When In4Se3S (space group P63mc) is calculated with DD-r²SCANH with spin-orbit coupling, the calculated energy band gap is 1.59 eV.

When the Ca2Pt3In(20-25) surface (space group R-3m) is calculated with DFT (PBEsol), the work function Φ is 3.43 eV.

When MgZnSe2 (space group R3m) is calculated with r²SCAN+rVV10, the formation energy per atom is -1.12 eV/atom.

We ran Meep, on r²SCAN+rVV10 with the gap of G₀W₀@r²SCAN on 2H-MoS2 (space group P63/mmc) (gap: G0W0, wavelength: 365, period: 100, width: 30, height: 150) and found that its wire-grid polarizer extinction ratio at 365 nm is 46.6 dB and its transmission of the wire grid at 365 nm is 61 %.

When Ba6Ga2O3N4 (space group P-1) is calculated with r²SCAN with the gap of HSE06, with independent particles, the imaginary refractive index k of the film at 193 nm is 1.04 and the 193 nm refractive index (RI) of the film is 2.14.

We ran r2SCAN meta-GGA on the CuGeAsSe(0001) surface (space group R3m) and found that its surface energy is 0.37 J/m².

When Pd5Cu2In2 (space group Cmmm) is calculated with r2SCAN meta-GGA, the formation energy per atom is -0.40 eV/atom.

When LiAl7 (space group Fm-3m) is calculated with r2SCAN meta-GGA, the intrinsic resistivity at 300 K is 4.8 micro-ohm cm.